{"formula": "ZrWMo2S8", "sg": "P-6m2", "case": "Se substituting for S (site 1 of 4), 1 in 24", "xc": "GFN1-xTB (tight binding)", "remark": "doubtful: the cells may differ in a second way, such as a distortion that only some of them made, so their differences needn't come from the stated change", "DOS near EF (about ±0.4 eV) [states/eV per atom]": 0.146}
{"formula": "potassium niobium chloride K2NbCl6", "sg": "P-3m1, no. 164", "xc": "optB88-vdW", "DOS near EF (about ±0.4 eV) [states/eV per atom]": 0.732}
{"formula": "zirconium palladium aluminum germanide Zr3PdAl3Ge2", "sg": "P31m, no. 157", "case": "Si-on-Ge substitution, 1 of 6 replaced", "xc": "MS2", "DOS near EF (about ±0.4 eV) [states/eV per atom]": 0.636}
{"formula": "platinum telluride PtTe", "sg": "P6_3/mmc, no. 194", "case": "Sb-on-Pt substitution, 1 of 16 replaced", "xc": "r2SCAN", "DOS near EF (about ±0.4 eV) [states/eV per atom]": 0.491}
{"formula": "ZrTi2Al5 intermetallic", "sg": "C2/m, no. 12", "case": "neutral vacancy on the Zr sublattice, calculated in a cell of 32 atoms", "xc": "r2SCAN+SOC", "DOS near EF (about ±0.4 eV) [states/eV per atom]": 0.513}
{"formula": "lanthanum gallium silicide La2GaSi3", "sg": "Fmmm, no. 69", "case": "K-on-La substitution (next to 4 Ga and 8 Si), x_K = 12.5%", "xc": "r2SCAN+SOC", "DOS near EF (about ±0.4 eV) [states/eV per atom]": 0.493}
{"formula": "NiAg7 intermetallic", "sg": "Fm-3m, no. 225", "case": "Cu-on-Ag substitution (next to 12 Ag), 1 of 28 replaced", "xc": "vdW-DF-cx", "remark": "doubtful", "DOS near EF (about ±0.4 eV) [states/eV per atom]": 0.390}
{"formula": "AlB2-type TiB2", "sg": "P6/mmm", "case": "Ru substituting for Ti, 1 in 8", "xc": "r2SCAN+SOC", "DOS near EF (about ±0.4 eV) [states/eV per atom]": 0.241}
{"formula": "TaAu4 intermetallic", "sg": "I4/mmm, no. 139", "xc": "rev-vdW-DF2", "DOS near EF (about ±0.4 eV) [states/eV per atom]": 0.458}
{"formula": "UAu2Al2 intermetallic", "sg": "Cmme, no. 67", "xc": "PBEsol+SOC", "remark": "not the ground state", "DOS near EF (about ±0.4 eV) [states/eV per atom]": 1.437, "largest atomic spin magnetic moment [Bohr magnetons]": 1.739, "max. abs. orbital moment on a single atom [Bohr magnetons]": 3.000}
{"formula": "indium gallium sulfide In3Ga3S8", "sg": "Imm2, no. 44", "case": "neutral vacancy on the In sublattice (6-fold site), calculated in a cell of 28 atoms", "xc": "PBEsol", "DOS near EF (about ±0.4 eV) [states/eV per atom]": 0.105}
{"formula": "strontium lanthanum silver germanide SrLaAg2Ge2", "sg": "P-3m1, no. 164", "case": "neutral interstitial La, calculated in a cell of 24 atoms", "xc": "PBEsol", "DOS near EF (about ±0.4 eV) [states/eV per atom]": 0.280}
{"formula": "Nb2PdS4Se2", "sg": "C2/m, no. 12", "case": "Ga-on-Pd substitution, 1 of 5 replaced", "xc": "rev-vdW-DF2", "DOS near EF (about ±0.4 eV) [states/eV per atom]": 0.171}
{"formula": "FeCo3Ni8 intermetallic", "sg": "P-31m, no. 162", "xc": "HSE06", "remark": "doubtful: the cell isn't fully relaxed", "DOS near EF (about ±0.4 eV) [states/eV per atom]": 0.345, "spin polarization near the Fermi level [%]": -37.44, "largest atomic spin magnetic moment [Bohr magnetons]": 3.446}
{"formula": "enargite-type Cu3SbS4", "case": "W-on-Sb substitution, 1 of 4 replaced", "xc": "r2SCAN", "DOS near EF (about ±0.4 eV) [states/eV per atom]": 0.279}
{"formula": "Mn3Pd4Zn", "sg": "I4/mmm", "case": "In substituting for Zn, 1 in 4", "xc": "r2SCAN+rVV10", "DOS near EF (about ±0.4 eV) [states/eV per atom]": 0.308, "spin polarization near the Fermi level [%]": 3.44, "total spin magnetic moment of the cell [Bohr magnetons]": 0.269, "largest atomic spin magnetic moment [Bohr magnetons]": 4.255}